Calculated properties

TlMn₂SbCl₈ (space group C2/m) by r2SCAN+U+rVV10 => separation of the two highest valence bands in the VBM spin channel 0.08 eV
Cr-Ir-Zn compound CrIr₂Zn₂ (space group I4/mmm) by DFT-r2SCAN => Fermi-level DOS projected onto Cr 3d orbitals (per eV per Cr atom) 0.65, Fermi-level DOS projected onto Ir 5d orbitals (per eV per Ir atom) 0.27, Fermi-level DOS projected onto Zn 3d orbitals (per eV per Zn atom) 0.005
Mg-Ti-Rh compound MgTiRh₂ (space group P4/mmm) by DFT-r2SCAN => average Bader charge of Mg 1.58 e, average Bader charge of Ti 1.53 e, average Bader charge of Rh -1.56 e
C₁₆H₂₀N₂O₂ (space group P1) by r2SCAN+rVV10 => minimum C–H interatomic distance 1.08 Å, minimum C–O interatomic distance 1.23 Å, minimum C–N interatomic distance 1.34 Å, shortest C–C bond length 1.39 Å
NaInGaI3 (space group P21/m) by r2SCAN+rVV10 => average Bader charge of Na 0.86 e, average Bader charge of In 0.64 e, average Bader charge of Ga 0.44 e, average Bader charge of I -0.65 e
SrMn₃O₆ (strontium manganese oxide) (space group Cc) by r2SCAN+U => Bader volume averaged over Sr sites 17.8 Å^3, Bader volume averaged over Mn sites 8.2 Å^3, Bader volume averaged over O sites 13.3 Å^3
Ba3Ru2O7 (space group Cmmm) by DFT-r2SCAN => Curie point temperature 231 K, mean-field ordering temperature 627 K, θCW 627 K, energy span of the magnon dispersion 431 meV
BaAc₂Mn₂O₇ (barium actinium manganese oxide) (space group I4/mmm) by r2SCAN+U => ΔEf -3.0 eV per atom
FrFe₂F₆ (francium iron fluoride) (space group I4₁/amd) by r2SCAN+U => ΔEf -2.7 eV per atom
Mg-Co-Sn compound MgCoSn (space group P4/nmm) by DFT-r2SCAN => ρλ figure of merit along the worst transport axis 37.5 ×10⁻¹⁶ Ω m²
Fr2PaOCl5 (space group I4mm) by r2SCAN+rVV10 => electron density-of-states effective mass 27 mₑ, effective conduction band density of states (300 K) 3.6e+21 cm⁻³, energy of the next conduction band above the lowest one 0.20 eV, hole eff. mass 11 mₑ, hole DOS mass mdh 14 mₑ, Nv at 300 K 1.4e+21 cm⁻³
Na3MoO4F (space group Pnma) by DFT-HSE06 => computed smallest direct gap 6.23 eV, computed E_gap with SO coupling 6.21 eV